Pt2Si3 (0001) surface in P6_3/mmc, 6.0 Å film by GGA-PBE (remark: doubtful) → N(E) within ~0.2 eV of EF 0.363 states/eV per atom
Al2CuRu in Amm2, neutral V(Ru) (next to 8 Al, 3 Cu and 3 Ru), 24-atom cell, from the pure elements by GGA-PBEsol → E_form 1.81 eV
ZrHf3O8 in Amm2, neutral V(Hf) (site 1 of 2), 24-atom cell by r²SCAN → net spin magnetic moment per cell 4 μ_B, largest atomic spin magnetic moment 0.677 μ_B
AlBN2 (0 1 0) surface in Cm, 5.4 Å film by GGA-PBEsol (remark: doubtful: it includes the strain energy of another functional's geometry) → surface energy per unit area 1.84 J/m²
gold by GGA-PBE → N(E) within ~0.2 eV of EF 0.234 states/eV per atom, ⟨vF⟩ 16.62 10⁵ m/s
Bi2Ag2K3Cs in Pm by GGA-PBE → transverse wave speed cT in a polycrystalline solid 1.141 km s⁻¹, θD from elastic constants 111.5 K
SiGe3O8 in P-4m2 by GGA-PBEsol → cell volume per atom 19.8 Å³/atom
beta-cuprous aluminate (1 0 0) surface, 5.2 Å film by MACE-MPA-0 (machine-learned potential) → surface energy per unit area 0.55 J/m²
Ge2SSe in P2_1/m, 2D form, 1 layer by LDA → cleavage energy Ecl 0.49 J/m²
Ge4SnSiN8 in P1, neutral V(N) (site 2 of 8), 28-atom cell, from the pure elements by r2SCAN+D3(BJ) (remark: doubtful: it includes the strain energy of another functional's geometry) → E_form 2.84 eV
2H-SnS2 in P-3m1, I substituting for S, under +1.6% of biaxial strain in the (0001) plane, 1 in 18 by r2SCAN+rVV10 → ΔE_sub 0.66 eV
CdPt2Sr2 (1 0 0) surface in Immm, 4.5 Å film by r²SCAN (remark: doubtful: it includes the strain energy of another functional's geometry) → surface energy per unit area 0.70 J/m²